SiSn (I-4), +1.6% biaxial strain in the (001) plane, other dimensions held by GW (G0W0 from HSE06) -> theoretical smallest direct gap 1.304 eV
Ba3SSe2 (P-3m1) by PBEsol -> elastic Debye temperature 224.9 K
C20H16Br4InS8Se8 (P-1) by rVV10 -> volume 16.0 Å³ per atom
Rh6ScHf3Y2 (I4mm) by PBEsol -> formation energy -0.88 eV per atom
HfS3 (P21/m), +3% uniaxial strain along [100], other dimensions held by GLLB-SC -> hole mass (harmonic mean over directions) 0.872 m_e
HfZr2TiO8 (C222), -1.5% biaxial strain in the (010) plane by LDA -> volume 13.0 Å³ per atom
Ni2PdCuMn2 (P4/mmm), at 4 GPa by PBEsol -> volume 12.0 Å³ per atom
Hf2Rh3 (I4/mmm) by TASK -> theoretical band gap 0.00 eV